Within PBEsol, marcasite-type FeP2 in Pnnm, #58 (remark: doubtful) is found to have an electron effective mass of 1.23 m_0.
MoO6Re in Cmmm, #65 (+1.5% biaxial strain in the (100) plane) was studied in r²SCAN, where its calculated energy band gap equals 0.00 eV.
Pb2STe in P4/mmm, #123 was studied in PBEsol, where its Voigt–Reuss–Hill shear modulus equals 28.48 GPa, its isotropic Young's modulus in the Voigt–Reuss–Hill (VRH) scheme equals 71.76 GPa, its C11 equals 88.43 GPa, its C12 equals 53.83 GPa, its C13 equals 7.83 GPa and its C33 equals 132.5 GPa.
A freestanding sheet of BiS3Sb (-0.75% uniaxial strain in its plane, at right angles to a shortest lattice vector) was studied in PBE (remark: doubtful), where its ionization potential (IP) equals 6.09 eV.
Within PBE, Ag2Cd in I4/mmm, #139 is found to have an electronic DOS in a window of about ±0.2 eV centered on the Fermi energy of 0.283 states/eV per atom.
NaSn3 in Pm-3m, #221 (-2.4% uniaxial strain along [001]) was studied in PBEsol, where its density equals 6.187 g cm⁻³, its average nearest-neighbor distance ⟨dNN⟩ equals 3.284 Å, its shortest Na nearest-neighbour distance equals 3.284 Å, its distance from sodium to the furthest atom in its first coordination sphere equals 3.338 Å and its average transverse strain equals 0.927 %.
Te8VZr in P422, #89 (+1% uniaxial strain along [110]) was studied in PET-OMat-S (machine-learned potential), where its strain energy per atom equals 0.534 meV/atom and its applied uniaxial stress (σ > 0 for tension) equals 0.543 GPa.
Cd8Se3Te5 in Pm (Pm order with 54% unlike pairs) was studied in LAK (remark: doubtful: it includes the strain energy of another functional's geometry), where its heat of formation equals -0.67 eV/atom.
Within PBE, CuNa2O6Si2 in P21/c, #14 is found to have a mean distance d_avg of the 3 nearest atoms from the Si site of 1.649 Å.
Hg2SSe in R-3m was studied in PBE, where its average volume per atom equals 23.2 A^3/atom.
Heusler Co2GaMn (+4.5% uniaxial strain along [110]) was studied in PBEsol, where its magnetic moment per atom equals 1.02 μB per atom. Measurements on unstrained Co2GaMn (cubic Heusler, Fm-3m) find a saturation moment per atom of 1 μB.
cubic HfO3Sr (at 3 GPa) was studied in LDA, where its electron effective mass equals 0.46 m_0.